Simulation summary

compound & case & method & remark & result \\
\hline
clean ruthenium (0001) surface & reaction Ru(acac)3 → C15H20O6Ru* + H* (by C-H scission; Ru(acac)3 = tris(acetylacetonato)ruthenium) at a full inhibitor layer of acetic acid (bound by AcOH → C2H3O2* + ½ H2; 7.6 per nm²), lateral cell area: 1.57 nm² & r2SCAN+rVV10 & not checked against measurements; a product has no bond to the surface, and might desorb; the inhibitors move aside, over an unknown barrier & reaction energy (from the separated reactants to the adsorbed products) 0.81 eV \\
clean tungsten (110) surface & reaction HfCp(NMe2)3 → C11H22HfN3* + H* (by C-H scission; HfCp(NMe2)3 = (cyclopentadienyl)tris(dimethylamido)hafnium) at a full inhibitor layer of aniline (bound by aniline → C6H6N* + ½ H2; 2.7 per nm²), less one molecule per cell,, lateral cell area: 1.48 nm² & r2SCAN+rVV10 & an unconfirmed saddle & reacting C-H distance at the transition state 1.51 Å; reacting H-W distance at the transition state 1.86 Å; reacting C-W distance at the transition state 2.20 Å \\
bare TiN(100) & reaction [C2H6N]* + Mo(cht)(CO)3 → [C2H6N]Mo(cht)(CO)2* + CO (Mo(cht)(CO)3 = tricarbonyl(cycloheptatriene)molybdenum) at a full inhibitor layer of bis(dimethylamino)dimethylsilane (bound by SiMe2(NMe2)2 → SiC4H12N* + C2H6N*; 1.1 per nm²), less one molecule per cell,, 1.78 nm² cell, gas at 10 Pa & transition-state theory on optB88-vdW//r2SCAN+rVV10 & not checked against measurements; a spectator ligand has slipped on or left its metal; an unconfirmed saddle; other bonds change too; with estimated vibrations & log10 of the rate constant of the reaction from the adsorbed state in s⁻¹ (250 °C) -13.1 \\
clean copper (111) surface & H2 adsorbed on a full inhibitor layer of CF3COOH (bound by CF3COOH → C2O2F3* + ½ H2; 6.1 per nm²), lateral cell area: 1.48 nm² & optB88-vdW//r2SCAN+rVV10 & r2SCAN+rVV10 missed its lab check on layers' densities and losses & molecular adsorption energy (negative if bound) 0.12 eV \\
Cu2O(100) with 5.6 bridging OH per nm² (a model of copper's native oxide), carrying the product of Mo(cht)(CO)3 → Mo(cht)(CO)2* + CO & reaction Mo(cht)(CO)2* + H2 → Mo(cht)(CO)2(H2) (which leaves the surface), 1.43 nm² cell, gas at 10 Pa & transition-state theory on HSE06-D3(BJ)//r2SCAN+rVV10 & not checked against measurements; the reference surface relaxed to a lower form & log10 of the net rate per site in s⁻¹, ignoring competing reactions (150 °C) -6.1; log10 of the net rate per site in s⁻¹, ignoring competing reactions (250 °C) -4.2; log10 of the net rate per site in s⁻¹, ignoring competing reactions (350 °C) -2.8; log10 of the net rate per site in s⁻¹, ignoring competing reactions (450 °C) -1.9 \\
amorphous HfO2 with 6.7 OH per nm² & (cyclopentadienyl)tris(dimethylamido)hafnium adsorbed on a full inhibitor layer of benzotriazole (bound by benzotriazole + OH* → C6H4N3* + H2O; 4.2 per nm²), less one molecule per cell,, 1.19 nm² cell & rev-vdW-DF2//r2SCAN+rVV10 & not checked against measurements; one patch of a glass that a learned potential made & molecular adsorption energy (negative if bound) -0.72 eV \\
amorphous SiO2 with 4.1 OH per nm² & reaction O-H* + HfCl4 → O-HfCl3* + HCl at a full inhibitor layer of phenol (bound by phenol + OH* → C6H5O* + H2O; 4.1 per nm²), less one molecule per cell,, 1.45 nm² cell, gas at 10 Pa & transition-state theory on r2SCAN+rVV10 & not checked against measurements; one patch of a glass that a learned potential made; the slab has a lower form; with estimated vibrations & Arrhenius activation energy of the reaction from the adsorbed state (250 °C) 1.15 eV; log10 of the prefactor of the reaction from the adsorbed state in s⁻¹ (250 °C) 11.4; log10 of the rate constant of the reaction from the adsorbed state in s⁻¹ (250 °C) 0.3; log10 of the reverse rate constant in s⁻¹ (250 °C) 7.6; log10 of the reaction probability per collision (250 °C) -11.2 \\
a-MoO3 with 4.1 OH/nm² (Mo native oxide model) & reaction [C4H9S]* + Ru(tmm)(CO)3 → [C4H9S]Ru(tmm)(CO)2* + CO (Ru(tmm)(CO)3 = tricarbonyl(trimethylenemethane)ruthenium) at a full inhibitor layer of butanethiol (bound by BuSH + OH* → C4H9S* + H2O; 4.1 per nm²), less one molecule per cell,, lateral cell area: 1.46 nm² & r2SCAN+rVV10 & not checked against measurements; one patch of a glass that a learned potential made & reaction energy (from the separated reactants to the adsorbed products) 0.53 eV; reaction energy (from the separated reactants to the separated products) 0.47 eV \\
amorphous Si3N4 surface with 4.3 NH2 nm⁻² and 4.3 NH nm⁻² & reaction N-[C6H12BO2]* + HfCl4 → N-HfCl3* + [C6H12BO2]Cl at a full inhibitor layer of pinacolborane (bound by HBpin + H* → BC6H12O2* + H2; 1.7 per nm²), 1.16 nm² slab cell, gas phase at 10 Pa & transition-state theory on ωB97M-V//r2SCAN+rVV10 & not checked against measurements; an unconfirmed saddle; its edge-sharing tetrahedra may be unusually reactive; one patch of a glass that a learned potential made; the slab has a lower form; with estimated vibrations & log10 of the net rate per site in s⁻¹, ignoring competing reactions (150 °C) -8.3; log10 of the net rate per site in s⁻¹, ignoring competing reactions (250 °C) -4.2; log10 of the net rate per site in s⁻¹, ignoring competing reactions (350 °C) -1.4 \\
a-Al2O3 (7.2 OH/nm²) & reaction SiH3Cl → SiH3* + Cl* (with one of the surface's OH pulled off it and onto the Si in the product's settled form, so that the unit has no bond to the surface), 1.11 nm² slab cell, gas phase at 10 Pa & transition-state theory on ωB97M-V//r2SCAN+rVV10 & r2SCAN+rVV10 missed its lab check on sticking probabilities; a lower path may exist; a product has no bond to the surface, and might desorb; includes a surface proton's move; one patch of a glass that a learned potential made; the product can fall back, so it assumes a further step that takes 1 s; the slab has a lower form; with estimated vibrations & log10 of the net rate per site in s⁻¹, ignoring competing reactions (150 °C) -4.2; log10 of the net rate per site in s⁻¹, ignoring competing reactions (250 °C) -4.1; log10 of the net rate per site in s⁻¹, ignoring competing reactions (350 °C) -5.6; log10 of the net rate per site in s⁻¹, ignoring competing reactions (450 °C) -6.7 \\